{"compound": "barium strontium silicide Ba2SrSi6", "space_group": "P-3m1", "method": "GGA-PBEsol", "DOS within ~0.2 eV of EF [states/eV per atom]": 0.307, "arithmetic mean of the Voigt and Reuss shear moduli [GPa]": 38.33, "modulus of elasticity (Hill average) [GPa]": 94.45, "single-crystal elastic constant C11 [GPa]": 128.4, "single-crystal elastic constant C12 [GPa]": 45.59, "single-crystal elastic constant C13 [GPa]": 33.64}
{"compound": "AgSrSF", "space_group": "P4/nmm", "system": "(100) surface plane, 6.1 Å film", "method": "PET-OMat-S (machine-learned potential)", "surface energy γ [J m⁻²]": 0.69}
{"compound": "In2S2Se", "space_group": "C2", "system": "(100) surface, 9.9 Å film", "method": "r²SCAN+D3(BJ)", "remark": "doubtful: it includes the strain energy of another functional's geometry", "surface energy γ [J m⁻²]": 0.50}
{"compound": "zinc antimonide ZnSb2", "space_group": "Pa-3", "system": "(001) surface plane, 16.4 Å film", "method": "optB88-vdW", "calculated Eg [eV]": 0.00}
{"compound": "TiSSe", "system": "V_Se× in a sheet, 36-atom cell", "method": "r²SCAN", "remark": "doubtful", "DOS within ~0.4 eV of EF [states/eV per atom]": 0.267, "spin polarisation near the Fermi level [%]": 35.90}
{"compound": "indium gallium aluminum phosphide In2Ga2AlP5", "space_group": "R3m", "system": "(11-20) surface plane, 6.0 Å film", "method": "r²SCAN", "electron affinity [eV]": 4.76}
{"compound": "Si7C", "space_group": "R3", "system": "Al_C, 1 in 4", "method": "r²SCAN", "substitution energy [eV]": -0.22}
{"compound": "magnesium zinc oxide Mg2ZnO3", "space_group": "P2/m", "system": "In_Zn, 25% In", "method": "PBEsol+D3", "calculated maximum gap around the Fermi energy [eV]": 2.091, "calculated E_gap (HOMO-LUMO) [eV]": 0.000}
{"compound": "hexagonal WC", "space_group": "P-6m2", "system": "neutral W vacancy, under +0.5% of biaxial strain in the (0001) plane, 36-atom cell, W-rich", "method": "PET-MAD-S 1.6 (machine-learned potential)", "defect formation energy [eV]": 4.86}
{"compound": "orthorhombic PbCsBr3", "system": "(010) surface plane, 6.8 Å film", "method": "GGA-PBEsol", "calculated minimum direct band gap [eV]": 3.418}
{"compound": "δ3-MoN", "system": "Sn_Mo (site 2 of 2), 4.17% Sn", "method": "r²SCAN", "unit-cell parameter a [Å]": 5.769, "unit-cell parameter c [Å]": 5.658, "average distance from the dopant site to its 6 nearest neighbors [Å]": 2.186, "volume change per atom [%]": 1.026}
{"compound": "NbCo2SbS2", "space_group": "Pmn21", "system": "neutral Sb vacancy, 24-atom cell, from the pure elements", "method": "GGA-PBEsol", "defect formation energy [eV]": 2.25}
{"compound": "3R-TaS2", "space_group": "R3m", "method": "PBE+D3(BJ)", "DOS within ~0.2 eV of EF [states/eV per atom]": 0.734, "average electron speed at the Fermi level [10⁵ m/s]": 2.772}
{"compound": "PtNiSi2", "space_group": "Pmc21", "system": "(010) surface, 11.7 Å film", "method": "GGA-PBE", "workfunction [eV]": 4.70}
{"compound": "cadmium zinc sulfide Cd2ZnS3", "space_group": "P3m1", "system": "Mn_Zn, 1 in 4", "method": "GGA-PBE", "M_tot per cell [μ_B]": 5, "highest spin magnetic moment among all atomic sites [μ_B]": 4.169}
{"compound": "Mg2GeSiN4", "space_group": "Pc", "system": "Ge_Si×, 32-atom cell, from the pure elements", "method": "revTPSS", "remark": "doubtful: it includes the strain energy of another functional's geometry", "defect formation energy [eV]": 2.63}
{"compound": "Sc2S2Se", "space_group": "I-4m2", "system": "(100) surface plane, 5.7 Å film", "method": "LDA", "surface energy γ [J m⁻²]": 0.65}
{"compound": "PdTeSe", "space_group": "P213", "method": "r²SCAN", "volume per atom [Å³ per atom]": 22.6}
{"compound": "GeSi5N8", "space_group": "I-4", "system": "N_i×, 28-atom cell", "method": "GGA-PBEsol", "M_tot per cell [μ_B]": 1, "highest spin magnetic moment among all atomic sites [μ_B]": 0.327}
{"compound": "strontium iron oxide Sr2FeO4", "system": "(001) thin film, about 12 Å thick (on the ordered crystal's own axes), with Cd for the outermost Sr", "method": "GGA-PBEsol", "DOS within ~0.2 eV of EF [states/eV per atom]": 0.275, "spin polarisation near the Fermi level [%]": -51.71, "highest spin magnetic moment among all atomic sites [μ_B]": 2.686}
{"compound": "ZnGeHf2O6", "space_group": "R3", "method": "LDA", "directional harmonic mean hole mass ⟨1/mh*⟩⁻¹ [m₀]": 1.912}
{"compound": "aluminum indium oxide AlInO3", "space_group": "R3c", "method": "MACE-MPA-0+D3(BJ) (machine-learned potential)", "single-crystal elastic constant C44 [GPa]": 91.21, "maximum phonon frequency at Γ (simulation cell) [cm-1]": 673.0, "Hill-averaged Poisson ratio": 0.267, "speed of sound (longitudinal, polycrystalline) [km s⁻¹]": 7.022, "polycrystalline transverse sound velocity [km s⁻¹]": 3.959, "ΘD (elastic) [K]": 602.2}
{"compound": "InAlAsP", "space_group": "Pmn21", "method": "GGA-PBE", "volumetric mass density [g/cm^3]": 4.154, "mean nearest-neighbor separation [Å]": 2.464, "unit-cell parameter a [Å]": 4.110, "b-axis lattice constant [Å]": 8.291, "unit-cell parameter c [Å]": 5.811, "P–neighbour distance averaged over the 4 closest atoms [Å]": 2.465}
{"compound": "ScAlN2", "space_group": "P4/mmm", "system": "neutral N interstitial, 32-atom cell", "method": "GGA-PBE", "M_tot per cell [μ_B]": 0.921, "highest spin magnetic moment among all atomic sites [μ_B]": 0.179}